Compound	System	Functional	Remark	Binding energy (positive if bound) relative to 2 free F atoms (Fermi level at the VBM of SnO) [eV]	Binding energy (positive if bound) relative to 2 free F atoms (Fermi level at mid-gap of SnO) [eV]	Binding energy (positive if bound) relative to 2 free F atoms (Fermi level at the CBM of SnO) [eV]
O vacancy with added 2 F near the interface of amorphous Al2O3 on SnO(001)	within SnO, 2.7 Å from interface no. 1	r2SCAN+rVV10	one site in one model; includes a wider rearrangement of the stack; a lower state of another sort isn't counted; its depth differs with its charge; not checked against measurements	9.37	9.37	9.37